Computed values

CuZrGe (I4/mmm) (in the CuTiGe lattice) was studied in r²SCAN, where its electronic density of states near the Fermi level (within about 0.2 eV) equals 0.260 states/eV per atom, its mean ρ_0 × λ over crystal directions equals 16.70 10⁻¹⁶ Ω m² and its resistivity–mean free path product in the basal plane equals 15.80 10⁻¹⁶ Ω m². Pd2HgCu3 (P4/mmm) was studied in GGA-PBEsol, where its electronic density of states near the Fermi level (within about 0.2 eV) equals 0.285 states/eV per atom, its C11 equals 160.2 GPa, its C12 equals 167.5 GPa, its C13 equals 139.9 GPa, its C33 equals 216.7 GPa and its C44 equals 76.97 GPa. Within r2SCAN+SOC, ZrIr2Zn (P4/mmm) (+1.5% biaxial strain in the (110) plane, other dimensions held) is found to have an electronic density of states near the Fermi level (within about 0.2 eV) of 0.226 states/eV per atom, an avg. Fermi velocity v_F of 5.418 10⁵ m/s, a ΔE vs. the undeformed cell of 10.72 meV per atom and an avg. in-plane stress (+ = tension) of 7.173 GPa. Within OFR2, Ta2Al3Si (Fmmm) is found to have an electronic density of states near the Fermi level (within about 0.2 eV) of 0.304 states/eV per atom. Within GGA-PBEsol, In3GaP2Sb2 (R3m) (+1.2% isotropic strain within the (0001) plane) is found to have an electronic density of states near the Fermi level (within about 0.2 eV) of 0.039 states/eV per atom, a ΔE vs. the undeformed cell of 2.829 meV per atom and an avg. in-plane stress (+ = tension) of 1.310 GPa. Mn2Bi (P4/nmm) was studied in GGA-PBEsol (remark: not the ground state; doubtful: two programs disagree under PBEsol), where its electronic density of states near the Fermi level (within about 0.2 eV) equals 1.144 states/eV per atom and its spin polarization near the Fermi level equals 8.17 %. Al4P3Bi (R3m) was studied in rev-vdW-DF2, where its electronic density of states near the Fermi level (within about 0.2 eV) equals 0.112 states/eV per atom. Within r²SCAN, FeNi4 (Immm) (+3% isotropic strain within the (100) plane) is found to have an electronic density of states near the Fermi level (within about 0.2 eV) of 0.933 states/eV per atom, a spin polarization near the Fermi level of -69.56 %, a largest single-site spin moment (m_max) of 3.099 μ_B, a ΔE vs. the undeformed cell of 23.97 meV per atom and an avg. in-plane stress (+ = tension) of 11.39 GPa.